| Crystal | Space group | System | Functional | Result |
|---|---|---|---|---|
| Sc4AlN5 | R-3m | -2.4% uniaxial strain along [0001] | GGA-PBEsol | E_strained − E_unstrained 8.354 meV/atom; longitudinal stress in uniaxial tension (+) or compression (−) -10.20 GPa |
| TiNi2Zn | Fm-3m | - | rev-vdW-DF2 | calculated VBM–CBM gap 0.00 eV |